First-principles data

optB88-vdW gives In8P7As (R3) a volume of 24.9 Å³/atom.

GGA-PBE gives Ga2AlP2As (P3m1) a hole mass (harmonic mean over directions) of 0.209 m_e, a shear modulus (Hill average) of 46.45 GPa, a Young's modulus (Hill average) of 115.0 GPa, an elastic constant C11 of 142.8 GPa and an elastic constant C12 of 42.25 GPa.

EAM (force field) gives h-TiAl₂ (+1% uniaxial strain along [010]) (remark: without LO-TO splitting) a highest zone-center phonon frequency of 399 cm-1.

LDA predicts that CrSBr (Pmmn) (spins alternating (110) planes) (remark: doubtful: it includes the strain energy of another functional's geometry) has an energy relative to the ferromagnetic start of 32.79 meV per Cr atom.